Computed values

crystal; symmetry; theory; result
Hf2CrC3; P63/mmc; r2SCAN; bulk modulus 235 GPa
cubic Zr3S4; I4132, #214; r2SCAN; volume 20 Å³/atom